single Si adatom on monolayer h-BN by transition-state theory on HSE06//r2SCAN+rVV10 with r2SCAN+rVV10's prefactor (remark: the same calculation in r2SCAN+rVV10 missed its lab check on barriers) → rate per path of hopping in the easiest direction (25 °C) 2.1e+06 s⁻¹, rate per path of hopping in the easiest direction (100 °C) 4.8e+07 s⁻¹, rate per path of hopping in the easiest direction (250 °C) 1.7e+09 s⁻¹, rate per path of hopping in the easiest direction (400 °C) 1.3e+10 s⁻¹
isolated Al_ad on Cu(100) (biaxial tension, ε = 1.5%) by transition-state theory on r2SCAN+rVV10 (remark: not checked against measurements) → rate per path of hopping in the easiest direction (25 °C) 1500 s⁻¹, rate per path of hopping in the easiest direction (100 °C) 130000 s⁻¹, rate per path of hopping in the easiest direction (250 °C) 2.1e+07 s⁻¹, rate per path of hopping in the easiest direction (400 °C) 3.5e+08 s⁻¹
a single O adatom on monolayer 1T-PtSe2 by transition-state theory on r2SCAN+rVV10 (remark: this method missed its lab check on barriers; the prefactor is assumed, and may be tenfold off) → rate per path of hopping in the easiest direction (25 °C) 1.3e-09 s⁻¹, rate per path of hopping in the easiest direction (100 °C) 3.7e-05 s⁻¹, rate per path of hopping in the easiest direction (250 °C) 4.8 s⁻¹, rate per path of hopping in the easiest direction (400 °C) 3500 s⁻¹
Mo/W(2 ML)/Ru(0001) (single adatom, pseudomorphic film) by transition-state theory on r2SCAN+rVV10 (remark: not checked against measurements; the search for paths was incomplete; probably depends on the cell's size; the added element's arrangement is assumed; the prefactor is assumed, and may be tenfold off) → rate per path of hopping in the easiest direction (25 °C) 3e+08 s⁻¹, rate per path of hopping in the easiest direction (100 °C) 2.8e+09 s⁻¹, rate per path of hopping in the easiest direction (250 °C) 3.8e+10 s⁻¹, rate per path of hopping in the easiest direction (400 °C) 1.7e+11 s⁻¹
single Ni atom adsorbed on monolayer 1T-ZrS2 by transition-state theory on HSE06//r2SCAN+rVV10 with r2SCAN+rVV10's prefactor (remark: the same calculation in r2SCAN+rVV10 missed its lab check on barriers) → rate per path of hopping in the easiest direction (25 °C) 0.00020 s⁻¹, rate per path of hopping in the easiest direction (100 °C) 0.38 s⁻¹, rate per path of hopping in the easiest direction (250 °C) 2100 s⁻¹, rate per path of hopping in the easiest direction (400 °C) 250000 s⁻¹
individual F atom on the (100) surface of Ir by transition-state theory on PBEsol with r2SCAN+rVV10's prefactor (remark: the same calculation in r2SCAN+rVV10 missed its lab check on barriers) → rate per path of hopping in the easiest direction (25 °C) 1.5e+09 s⁻¹, rate per path of hopping in the easiest direction (100 °C) 8.8e+09 s⁻¹, rate per path of hopping in the easiest direction (250 °C) 6.4e+10 s⁻¹, rate per path of hopping in the easiest direction (400 °C) 1.9e+11 s⁻¹
single Na atom adsorbed on monolayer 1T-HfS2 by transition-state theory on r2SCAN+rVV10 (remark: this method missed its lab check on barriers; may depend on the cell and k-mesh; only a scale, as the barrier is under 3 kT) → rate per path of hopping in the easiest direction (400 °C) 2.6e+11 s⁻¹
individual O atom on the (111) surface of Rh by transition-state theory on RPBE with PBEsol's prefactor (remark: the same calculation in r2SCAN+rVV10 missed its lab check on barriers) → rate per path of hopping in the easiest direction (25 °C) 370000 s⁻¹, rate per path of hopping in the easiest direction (100 °C) 1.1e+07 s⁻¹, rate per path of hopping in the easiest direction (250 °C) 5.4e+08 s⁻¹, rate per path of hopping in the easiest direction (400 °C) 4.7e+09 s⁻¹